At the r2SCAN with spin–orbit coupling level, TlCrTe2 [P-3m1] shows a magneto-crystalline anisotropy energy density K_MCA of 1.17 MJ/m³ and a MAE of 0.83 meV per magnetic atom.
At the r2SCAN+rVV10 level, CsAuPuS3 [Cmcm] shows an electron effective mass mn* (density of states) of 5.9 m_0, an electron effective density of states (Nc) at 300 K of 3.6e+20 per cm³, an energy distance to the next-lowest conduction band with the same spin orientation of 0.00 eV, an exchange splitting between the conduction band minima of the two spin channels of 1.34 eV, an effective mass of holes of 1.7 m_0 and a m*_DOS,h of 2.0 m_0.
According to r2SCAN meta-GGA, CaNi2Ga2B [P4/mmm] has an average Bader charge of Ca of 1.36 e, an average Bader charge of Ni of -0.34 e, an average Bader charge of Ga of -0.14 e and an average Bader charge of B of -0.40 e.
According to HSE06 hybrid DFT, Cs2RbIrO6 [Fm-3m] has a calculated VBM–CBM gap of 1.56 eV.
At the r2SCAN+rVV10 level, C17H15NO4 [P-1] shows an energy above hull (E_hull) of 180 meV per atom, a cohesive energy of 5.17 eV atom⁻¹ and a calculated density of 1.47 g/cm^3.
At the r2SCAN+U+rVV10 shifted to the HSE06 gap level, KNiBr3 [P63/mmc] shows a RI (long-wavelength limit) of 1.88, a high-frequency relative permittivity of 3.54, an index of refraction n for 589 nm light of 1.94, a long-wavelength Δn of 0.023, a birefringence (λ = 589 nm) of 0.025 and an Abbe number (νd) of 21.
According to r2SCAN meta-GGA, Nb4Ru5Ir [P-1] has an unscreened plasma frequency of 4.07 eV, an RMS Fermi velocity of 4.13 ×10⁵ m/s, a product of electrical resistivity ρ and carrier mean free path λ of 13.3 ×10⁻¹⁶ Ω m², a lowest Drude plasma frequency of 3.45 eV, a plasma frequency along the direction where it is highest of 4.81 eV and a product of bulk resistivity and mean free path (ρ0λ) along the optimal axis of 9.61 ×10⁻¹⁶ Ω m².
According to r2SCAN meta-GGA, RuRhIn2 [Fm-3m] has a free-carrier plasma energy without interband screening of 5.38 eV, a first (lowest) plasmon energy of 12.63 eV, an αs (opaque sample) of 46 %, a visible light transmission (VLT) through a 10 nm film of 32 % and a ⟨ε2^inter⟩ (800–2500 nm) of 14.